Computed values

NaV4O10 (P-1, No. 2) / HSE06 / largest sphere-integrated V moment magnitude 0.65 μ_B